DFT results

The (010) surface of Y6CuSe3S2 [C2/m] (5.9 Å film) was studied in DFT-r2SCAN, where its E_vac − E_F equals 2.7 eV.

Within vdW-DF-cx, ScNi2Al2 [P4/nmm] is found to have a near-Fermi-level density of states (DOS, window half-width ≈ 0.2 eV) of 0.660 states/eV per atom.

Within PET-MAD-S 1.6+D3(BJ) (machine-learned potential), RbICl6 [R-3m] is found to have a mean atomic volume of 30 A^3/atom.

A neutral manganese monovacancy in LaMnGe [P4/nmm] (24-atom cell) was studied in DFT-r2SCAN (remark: doubtful: it relaxed to a cell whose proportions differ from the given one's by over 8%), where its near-Fermi-level density of states (DOS, window half-width ≈ 0.4 eV) equals 0.586 states/eV per atom, its spin polarization near the Fermi level equals -39.24 %, its net spin magnetic moment per cell equals 27.72 μ_B and its maximum local spin moment equals 4.110 μ_B.

Within DFT-HSE06, Cd5S2Se3 [C2] is found to have a length of lattice vector a of 13.49 Å, a unit-cell parameter b of 6.041 Å, a lattice constant c of 9.545 Å, a theoretical density of 5.206 g/cm³, an average nearest-neighbour interatomic distance of 2.584 Å and a lattice angle β of the conventional cell of 135.0 °.

A freestanding sheet of YSiTe3 [P-31m] (1 layer) was studied in r²SCAN+rVV10, where its EA equals 4.7 eV.

Ti5GeSb2 [I4/mcm] was studied in BEEF-vdW, where its near-Fermi-level density of states (DOS, window half-width ≈ 0.4 eV) equals 0.902 states/eV per atom.

A sheet of CaCdI4 [C2/m] (2 layers) was studied in r²SCAN+D3(BJ)+SOC, where its average electron effective mass equals 0.46 mₑ.

Within DFT-r2SCAN, a lead atom occupying a silicon lattice site (site 3 of 3) in Mg9Si5 [P63/m] (1 in 10) is found to have a length of lattice vector a of 7.203 Å, a lattice constant c of 12.39 Å, a mean dopant–neighbour distance over the 9 closest atoms of 2.958 Å and a change in cell volume per atom of 2.573 %.

A lead atom occupying a cadmium lattice site in Cd2SnO4 [Pbam] (1 in 8) was studied in r²SCAN+rVV10, where its calculated maximum gap around the Fermi energy equals 1.208 eV and its calculated E_gap (HOMO-LUMO) equals 1.208 eV.

Cs2PtIClBr2 [Pm] was studied in PET-OMat-S (machine-learned potential), where its speed of sound (shear waves, polycrystal) equals 1.048 km s⁻¹ and its Debye temperature Θ_D from the average sound velocity equals 97.22 K.

NaBa3Nb2O9 [P-3m1] was studied in DFT-PBEsol, where its near-Fermi-level density of states (DOS, window half-width ≈ 0.4 eV) equals 0.681 states/eV per atom.

The (100) surface of Ag4Zn3 [I4/mmm] (7.6 Å film) was studied in DFT-PBEsol, where its E_vac − E_F equals 4.2 eV.

The (110) surface of Sn2HgS3 [I4/mmm] (11.5 Å film) was studied in r²SCAN-L (remark: doubtful: it includes the strain energy of another functional's geometry), where its E_surf equals 0.0 J/m².

A neutral native arsenic interstitial in MoAs [P3m1] (36-atom cell, As-rich) was studied in DFT-PBEsol, where its formation energy equals 5.4 eV.

the TaPt2 (110) surface [I4/mmm] (11.9 Å film) was studied in DFT-HSE06 (remark: doubtful: it includes the strain energy of another functional's geometry), where its E_surf equals 2.0 J/m².

A calcium atom occupying a potassium lattice site (10-fold site) in K5PdO2Br [P4/mmm] (1 in 20) was studied in DFT-r2SCAN, where its length of lattice vector a equals 5.286 Å, its lattice constant c equals 8.974 Å, its mean dopant–neighbour distance over the 2 closest atoms equals 2.157 Å and its change in cell volume per atom equals -0.423 %.

A neutral Si-on-Al antisite in a sheet of AlPSiS (48-atom cell) was studied in DFT-r2SCAN, where its geometric thickness (center to center of the outermost atoms) equals 4.547 Å, its average outward relaxation of the first-neighbor shell around the defect equals -0.092 Å and its largest host-atom relaxation distance equals 0.129 Å.

Within r²SCAN+D3(BJ)-ATM, neutral oxygen in an interstitial position in Ca2Pd6Sn [P-3] (27-atom cell) is found to have a near-Fermi-level density of states (DOS, window half-width ≈ 0.4 eV) of 0.394 states/eV per atom.

Within DFT-r2SCAN, the BaVF6 (11-20) surface [R-3m] (11.1 Å film) is found to have an E_surf of 0.2 J/m².

Within DFT-PBEsol, BaAu2GaGe [P4/nmm] is found to have a mean atomic volume of 22 A^3/atom.

the SrSnS2 (100) surface [P21/m] (8.4 Å film) was studied in DFT-PBEsol, where its ionisation energy equals 4.5 eV.

Within PET-OMat-S (machine-learned potential), PtPdCu2 [Fm-3m] is found to have a G_H of 39.63 GPa, an aggregate Young's modulus Y (VRH) of 110.2 GPa, an elastic modulus C11 of 177.2 GPa, an elastic modulus C12 of 160.8 GPa, an elastic modulus C44 of 96.19 GPa and a ν_H of 0.390.

A neutral antimony monovacancy in Mg2ScSbO6 [R3] (40-atom cell) was studied in DFT-r2SCAN, where its net spin magnetic moment per cell equals 5 μ_B and its maximum local spin moment equals 0.747 μ_B.

The (001) surface of NbNi2 [I4/mmm] (11.7 Å film) was studied in r²SCAN+rVV10 (remark: doubtful: the average over energy may be far from the value at the Fermi level itself, and can even change the other way), where its near-Fermi-level density of states (DOS, window half-width ≈ 0.2 eV) equals 0.733 states/eV per atom.

CuRhF6 [P-31c] was studied in DFT-PBEsol, where its formation enthalpy equals -1.5 eV/atom.

Within DFT-HSE06, KRuO3 [P21/c] is found to have a total magnetic moment per atom of 0.2 μ_B/atom.

Au5Cu4 [I4/mmm] was studied in DFT-PBEsol, where its mean atomic volume equals 15 A^3/atom.

Within r²SCAN-L, neutral hydrogen in an interstitial position in Mg3Zr [P4/mmm] (32-atom cell) is found to have a near-Fermi-level density of states (DOS, window half-width ≈ 0.4 eV) of 0.550 states/eV per atom.

the TiVWMn (110) surface [F-43m] (10.6 Å film) was studied in OFR2, where its calculated electronic band gap equals 0.0 eV.

Within DFT-r2SCAN, the In3Al2PSb4 (010) surface [Cm] (6.6 Å film) is found to have an EA of 4.6 eV.

WSnS3Se [Imm2] was studied in MACE-MPA-0 (machine-learned potential), where its incompressibility equals 43 GPa.